Calculated properties

* Sc at the [1-10]-tilt Σ11 (113) symmetric grain boundary in fcc Rh, solute in place of Rh, solute density per area 2.78 nm⁻²: r2SCAN shortest Sc–Rh interatomic distance 2.69 Å, Bader charge of the Sc solute 1.60 e, segregation-induced normal expansion of the grain boundary, relative to the undecorated boundary 0.08 Å